An interstitial ruthenium atom (Ru_i) in zinc blende ZnTe was studied in DD-RSH-CAM, where its d_min(Ru–Zn), q = +2 equals 2.82 Å, its d_min(Ru–Zn), q = +1 equals 2.76 Å, its d_min(Ru–Zn), q = 0 equals 2.66 Å and its d_min(Ru–Zn), q = -2 equals 2.45 Å.